Computed values

Crystal; Case; Method; Remark; Result
C interstitial solute at the 22° (10 9̄ 1̄ 7)/(5 1̄1 6 7) asymmetric GB in hcp-Ru; site ranked 3 of 101 from the most stable by a learned potential, 0.84 solute atoms per nm²; PBEsol + Landauer transport; the same calculation in r2SCAN missed its lab check on pure metals' clean boundaries; "excess specific resistance relative to the clean boundary -0.013 fΩ m²; RA 0.654 fΩ m²; 1 − T̄ for electrons incident from the (10 9̄ 1̄ 7) grain (T̄ = mean transmission probability) 50.2 %; 1 − T̄ for electrons incident from the (5 1̄1 6 7) grain (T̄ = mean transmission probability) 51.4 %; area-normalised Landauer conductance, G/A 0.7771 ×10¹⁵ S/m²"
Cl-containing symmetric tilt CSL boundary Σ13 (510)[001] in fcc-Cu; substituting for Cu, 3.07 solute atoms per nm²; PBEsol + Landauer transport; "the same calculation in r2SCAN missed its lab check on pure metals' clean boundaries; may not be converged"; "excess specific resistance relative to the clean boundary 0.41 fΩ m²; RA 0.521 fΩ m²; mean electron reflection probability 37.1 %; area-normalised Landauer conductance, G/A 0.7122 ×10¹⁵ S/m²"
Σ3 (112)[11̄0] symmetric tilt grain boundary of CsCl-structured RuAl with substitutional Ti on Al sites; 1.15 solute atoms per nm²; r2SCAN + Landauer transport; "this method missed its lab check on pure metals' clean boundaries; may not be converged"; "excess specific resistance relative to the clean boundary 0.015 fΩ m²; RA 0.670 fΩ m²; mean electron reflection probability 47.7 %; area-normalised Landauer conductance, G/A 0.7121 ×10¹⁵ S/m²"
manganese at the Σ5 [001](210) symmetrical tilt grain boundary in fcc rhodium; substituting for Rh, 3.1 solute atoms per nm²; LDA + Landauer transport; "the same calculation in r2SCAN missed its lab check on pure metals' clean boundaries; what a magnetic solute adds depends strongly on the functional; may not be converged"; "excess specific resistance relative to the clean boundary 0.094 fΩ m²; RA 0.410 fΩ m²; mean electron reflection probability 49.1 %; area-normalised Landauer conductance, G/A 1.196 ×10¹⁵ S/m²"